Calculated properties

the transition state of the gas-phase oxidative addition Ir(hfac)(CO)2 + N2H4 → Ir(hfac)(NH2)2(CO)2, singlet path; hfac: hexafluoroacetylacetonate; ωB97X-D3(BJ) (remark: spin-contaminated); breaking-bond distance r(N–N) 2.04 Å; Mayer bond-order index for the dissociating N-N bond 0.56; transition-state Ir-N separation for the shorter forming bond 2.00 Å; transition-state Mayer bond order of the shorter forming Ir-N bond 0.80; Ir-N distance of the longer forming bond 2.23 Å; Ir-N Mayer bond order of the longer forming bond 0.50
intermediate in the gas-phase oxidative addition of N<sub>2</sub>H<sub>4</sub> to CoCl<sub>2</sub> to give Co(NH<sub>2</sub>)<sub>2</sub>Cl<sub>2</sub>, quartet, with both the old and the new bonds; ωB97X-D3(BJ); length of the N-N bond cleaved in the reaction 1.44 Å; Mayer index for the N–N bond that undergoes scission 0.98; internuclear distance R(Co–N) for the shorter bond formed on going from reactants to products 2.14 Å; Mayer BO of the shorter Co-N bond created by the reaction 0.30; Co–N distance for the longer bond formed in the reaction 2.15 Å; Mayer BO of the longer Co-N bond created by the reaction 0.29